rVV10 gives a 2D sheet of SeTe3W2 in Pm (4 layers) a N(E) within ~0.2 eV of EF of 0.222 states/eV per atom.
HSE gives GePt4Sc2Si in Amm2 a polycrystalline P-wave velocity of 4.775 km s⁻¹, an isotropic aggregate VS of 2.473 km s⁻¹ and a Debye temperature from elastic wave velocities of 325.9 K.